Simulation summary

gaseous Ta(NtBu)Br3⁺ (doublet, cation of: tribromo(tert-butylimido)tantalum) was studied in ωB97X-D3(BJ), where its energy of zero-point vibrations equals 3.499 eV.
Within ωB97X-D3(BJ), gaseous CrF4⁺ (doublet, cation of: chromium tetrafluoride) is found to have an energy of zero-point vibrations of 0.290 eV, a minimum harmonic frequency ω<sub>min</sub> of 105 1/cm and a highest harmonic vibrational frequency of 974 1/cm.
Within ωB97X-D3(BJ), gaseous SiBr(NMe2)2⁺ (singlet, cation of: bromobis(dimethylamido)silicon) is found to have an energy of zero-point vibrations of 4.646 eV.
gaseous IrCp(CO)2⁺ (doublet, cation of: dicarbonyl(cyclopentadienyl)iridium) was studied in ωB97X-D3(BJ), where its energy of zero-point vibrations equals 2.799 eV.
Within ωB97X-D3(BJ), gaseous WS⁺ (quartet, cation of: tungsten monosulfide) is found to have an energy of zero-point vibrations of 0.039 eV and a harmonic frequency of 624 1/cm.
gaseous Ru(NH2)⁻ (triplet, anion of: amidoruthenium) was studied in ωB97X-D3(BJ) (remark: a ground state's spin is unsure), where its energy of zero-point vibrations equals 0.629 eV.
Within ωB97X-D3(BJ), gaseous SiF3(OtBu)⁺ (doublet, cation of: (tert-butoxy)trifluorosilane) is found to have an energy of zero-point vibrations of 3.638 eV.
gaseous IrOI (name: iodooxoiridium) was studied in ωB97X-D3(BJ) (remark: a ground state's spin is unsure), where its energy of zero-point vibrations equals 0.086 eV.
Within ωB97X-D3(BJ), gaseous ZrI3⁻ (triplet, anion of: zirconium triiodide) (remark: a ground state's spin is unsure) is found to have an energy of zero-point vibrations of 0.042 eV.
gaseous WO2(OH)⁻ (singlet, anion of: hydroxodioxotungsten) was studied in ωB97X-D3(BJ), where its energy of zero-point vibrations equals 0.499 eV, its minimum harmonic frequency ω<sub>min</sub> equals 122 1/cm and its highest harmonic vibrational frequency equals 3924 1/cm.
gaseous B(OiPr)2⁺ (singlet, cation of: diisopropoxoboron) was studied in ωB97X-D3(BJ), where its energy of zero-point vibrations equals 5.510 eV.
gaseous GeH2(NCMe)⁺ (doublet, cation of: (acetonitrile)dihydridogermanium) was studied in ωB97X-D3(BJ), where its energy of zero-point vibrations equals 1.687 eV.
Within ωB97X-D3(BJ), gaseous AuCl3⁺ (doublet, rearranged, cation of: gold trichloride) is found to have an energy of zero-point vibrations of 0.090 eV.
gaseous CH2F2⁺ (doublet, cation of: difluoromethane) was studied in ωB97X-D3(BJ), where its energy of zero-point vibrations equals 0.731 eV, its minimum harmonic frequency ω<sub>min</sub> equals 599 1/cm and its highest harmonic vibrational frequency equals 2515 1/cm.
Within ωB97X-D3(BJ), gaseous InOF (name: fluorooxoindium) is found to have an energy of zero-point vibrations of 0.110 eV.
Within ωB97X-D3(BJ), gaseous TiCpCl2 (name: dichloro(cyclopentadienyl)titanium) is found to have an energy of zero-point vibrations of 2.399 eV.
gaseous CrMe⁺ (quintet, cation of: methylchromium) was studied in ωB97X-D3(BJ), where its energy of zero-point vibrations equals 0.922 eV, its minimum harmonic frequency ω<sub>min</sub> equals 514 1/cm and its highest harmonic vibrational frequency equals 3140 1/cm.
Within ωB97X-D3(BJ), gaseous GaBr3(SMe2) (name: tribromo(dimethyl sulfide)gallium) is found to have an energy of zero-point vibrations of 2.217 eV.
gaseous ZnCl2(NH3)⁺ (doublet, cation of: amminedichlorozinc) was studied in ωB97X-D3(BJ), where its energy of zero-point vibrations equals 1.128 eV, its minimum harmonic frequency ω<sub>min</sub> equals 14 1/cm and its highest harmonic vibrational frequency equals 3548 1/cm.
gaseous PdOF (name: fluorooxopalladium) was studied in ωB97X-D3(BJ), where its energy of zero-point vibrations equals 0.105 eV.
Within ωB97X-D3(BJ), gaseous IrCp(CNMe)⁺ (doublet, cation of: (cyclopentadienyl)(methyl isocyanide)iridium) is found to have an energy of zero-point vibrations of 3.623 eV.
Within ωB97X-D3(BJ), gaseous TaMe3⁺ (doublet, cation of: trimethyltantalum) is found to have an energy of zero-point vibrations of 2.789 eV.
gaseous GeMeBr⁺ (doublet, cation of: bromo(methyl)germanium) was studied in ωB97X-D3(BJ), where its energy of zero-point vibrations equals 0.997 eV, its minimum harmonic frequency ω<sub>min</sub> equals 79 1/cm and its highest harmonic vibrational frequency equals 3211 1/cm.
Within ωB97X-D3(BJ), gaseous FSO3H⁻ (doublet, in loosely held pieces, anion of: fluorosulfonic acid) is found to have an energy of zero-point vibrations of 0.644 eV, a minimum harmonic frequency ω<sub>min</sub> of 31 1/cm and a highest harmonic vibrational frequency of 3146 1/cm.
gaseous CFBrI⁻ (singlet, anion of: bromofluoroiodomethyl radical) was studied in ωB97X-D3(BJ), where its energy of zero-point vibrations equals 0.156 eV.
gaseous Mo(CO)3⁺ (doublet, cation of: tricarbonylmolybdenum) was studied in ωB97X-D3(BJ), where its energy of zero-point vibrations equals 0.673 eV, its minimum harmonic frequency ω<sub>min</sub> equals 82 1/cm and its highest harmonic vibrational frequency equals 2232 1/cm.
Within ωB97X-D3(BJ), gaseous SnMe2(vinyl)⁺ (singlet, cation of: dimethyl(vinyl)tin) is found to have an energy of zero-point vibrations of 3.124 eV.
Within ωB97X-D3(BJ), gaseous GeOF2⁺ (doublet, cation of: difluorooxogermanium) is found to have an energy of zero-point vibrations of 0.195 eV.
Within ωB97X-D3(BJ), gaseous Ta(NtBu)(NMe2)2⁻ (singlet, anion of: (tert-butylimido)bis(dimethylamido)tantalum) is found to have an energy of zero-point vibrations of 7.845 eV.
Within ωB97X-D3(BJ), gaseous TiH⁺ (triplet, cation of: titanium monohydride) is found to have an energy of zero-point vibrations of 0.108 eV and a harmonic frequency of 1748 1/cm.
gaseous Ag(Me-amd) (name: (N,N'-dimethylacetamidinato)silver) was studied in ωB97X-D3(BJ), where its energy of zero-point vibrations equals 3.562 eV.
Within ωB97X-D3(BJ), gaseous GaCl2(StBu) (name: (tert-butanethiolato)dichlorogallium) is found to have an energy of zero-point vibrations of 3.476 eV.